Nb3Sn0.5Rh0.5 (Pm-3n), randomly substituted solid solution / r²SCAN / mean nearest-neighbour Nb–Sn distance: 2.95 Å / mean nearest-neighbour Nb–Rh distance: 2.89 Å
ZrCu2F8 (I222), (001) surface plane, 2 F termination above Cu and 2 F / r²SCAN / sphere-integrated magnetisation of the outermost copper atoms: 0.75 μ_B
GaPdYb (Pnma), (100) surface plane, a half-occupied layer of Yb termination above Ga / r²SCAN / vacuum work function: 3.34 eV
AuLaBaSeS2 (Cmcm), substitutional Nd impurity at the La site (NdLa), in the growth environment that most promotes this defect / r2SCAN+rVV10 with HSE06 band edges / formation energy for E_F in the middle of the band gap: 0.07 eV